Computed values

Task: estimate the r2SCAN+U+rVV10 result for LiCuO2 (Fd-3m).
Answer: formation energy from the elements -1.3 eV per atom

Q: What does DFT (r2SCAN) give for RhAlSi6 (R-3)?
A: The bulk modulus B is 126 GPa.

Q: What does hybrid DFT (HSE06) give for ordered In0.75Ga0.25P (Pmn21)?
A: The magnetic moment per atom is 0.0 μB per atom.

Task: estimate the r2SCAN+rVV10 result for the (12-35) SbTe4 surface (R-3m).
Answer: WF 4.6 eV